First-principles data

rev-vdW-DF2 on r2SCAN+rVV10 geometries run on a-SiCN:H with 21 at.% H (modeled as Si46N32C26H28), one Xe atom, diffusion bottleneck in a single cell, its center 2.21 Å from the closest atom of the guest-free glass, closest contact d(Xe–H) = 2.54 Å (remark: not checked against measurements; the glass is a bond-switching model; bonds of the glass change; the gas only turns or shifts at the saddle; counted from a lower form of the glass) finished: migration energy Em (deepest site to the peak of the lowest-barrier path across the glass) = 4.71 eV